First-principles data

With rev-vdW-DF2, we obtain for Sn2TaSSe5 (No. 156) (biaxial ε_∥ = -2.25%, (0001) plane) an average DOS within approximately ±0.2 eV of the Fermi level of 0.265 states/eV per atom, an E_strained − E_unstrained of 11.03 meV/atom and a half-trace of the in-plane stress tensor (compression negative) of -3.373 GPa.
With r²SCAN, we obtain for VCrCo6 (P-6m2) an average DOS within approximately ±0.2 eV of the Fermi level of 0.924 states/eV per atom, a Hill shear modulus of 153.4 GPa, a Young's modulus (Voigt–Reuss–Hill average) of 390.5 GPa, an elastic constant C11 of 510.7 GPa, an elastic constant C12 of 183.8 GPa and an elastic constant C13 of 156.4 GPa.
With r²SCAN, we obtain for SrNiO2 (Cmcm) (on the lattice of SrZnO2) an average DOS within approximately ±0.2 eV of the Fermi level of 0.355 states/eV per atom, a spin polarisation of the electronic states near the Fermi level of -99.58 % and a largest on-site spin moment of 1.530 μ_B.
With BEEF-vdW, we obtain for MgGa2Te4 (I422) (at 6 GPa) an average DOS within approximately ±0.2 eV of the Fermi level of 0.112 states/eV per atom.
With LAK, we obtain for Al3CoW2 (No. 166) (biaxial ε_∥ = -3%, (0001) plane) an average DOS within approximately ±0.2 eV of the Fermi level of 0.261 states/eV per atom.
With optB88-vdW, we obtain for CsCl-type LaAg (No. 221) (remark: doubtful: the average over energy may be far from the value at the Fermi level itself, and can even change the other way) an average DOS within approximately ±0.2 eV of the Fermi level of 1.115 states/eV per atom.
With PBEsol, we obtain for Pd2NiGa (P4/mmm) an average DOS within approximately ±0.2 eV of the Fermi level of 0.893 states/eV per atom, a mean carrier speed at the Fermi energy of 2.690 10⁵ m/s, a spin polarisation of the electronic states near the Fermi level of -32.29 %, a Hill shear modulus of 59.72 GPa, a Young's modulus (Voigt–Reuss–Hill average) of 162.1 GPa and an elastic constant C11 of 251.1 GPa.
Calculations on MoNbSnS6 (No. 156) with r2SCAN+rVV10 yield an average DOS within approximately ±0.2 eV of the Fermi level of 0.369 states/eV per atom.